Simulation summary

With ωB97M-V//PBE0-D3(BJ), we obtain for gaseous [W(OEt)5]2 (remark: a ground state's spin is unsure) an energy of the singlet state above the triplet state of 20.3 kJ mol⁻¹. With PBE0-D3(BJ)//ωB97X-D3(BJ), we obtain for the ligand-exchange pathway from MoOF₄ + AlCl₃ to MoOClF₃ + AlCl₂F in the gas phase (remark: not checked against measurements) a reaction enthalpy ΔH_r (298 K) of -4.8 kJ mol⁻¹. With r2SCAN molecular dynamics, we obtain for the recoil ejection of GeH from the surface of Si0.5Ge0.5(100), with OH on each dimer's Si and H on its Ge, on alternate sides of the row (kick along the outward normal to the group GeH as a whole, which has 1 Ge-Ge and 2 Ge-Si bonds to the surface and whose Ge lies 2.12 Å below the highest atom, 1.22 nm² cell at 0 K, one trajectory after a recoil of 8.166 eV) a kinetic energy of GeH along the surface normal at t = 144.74 fs of 0.77 eV and a kinetic energy of GeH along the surface normal at t = 182.16 fs of 0.62 eV. With LAK on r2SCAN geometries, we obtain for an In atom (bonded to 6 O; 2.86 Å from the defect) at interstitial H (charge -1; as a hydroxyl; nearest metals Zn at 2.3 Å, Zn at 2.5 Å, In at 2.7 Å, In at 2.9 Å and In at 2.9 Å) in a-InZnO (In:Zn = 2:1) (remark: such values missed their lab check, which had only other elements; a learned potential made the glass; it may ionize in a larger cell; metals trap two of the electrons, and in HSE06 such forms are almost never as stable as charge +1; includes a lasting rearrangement of the glass) a quadrupole coupling constant C_Q of ¹¹⁵In of -176 MHz.